Ta₂V₃Si(112̄0) in P6₃/mmc, No. 194
functional: PET-MAD
adsorption energy of intact CH₄ from a machine-learned potential, with geometries optimized by the same potential: -0.44 eV

Ni₂Pd₆CuAu₃Al₆(001) in Cm, No. 8
functional: PET-MAD
adsorption energy of intact CH₄ from a machine-learned potential, with geometries optimized by the same potential: -0.18 eV

Ba₂Zn₂As₂O(112) in P4̄m2, No. 115
functional: PET-MAD
adsorption energy of intact CH₄ from a machine-learned potential, with geometries optimized by the same potential: -0.18 eV

Rh₇In₃(112̄) in C2/m, No. 12
functional: PET-MAD
adsorption energy of intact CH₄ from a machine-learned potential, with geometries optimized by the same potential: -0.13 eV